First-principles data

compound, symmetry, method, % change in a per 1% change in cell volume, relative change in lattice constant b (%) for a volume expansion of 1%, percent change in lattice parameter c per 1% change in volume
Cu2CdSiS4, Pmn21, r²SCAN, 0.31, 0.40, 0.28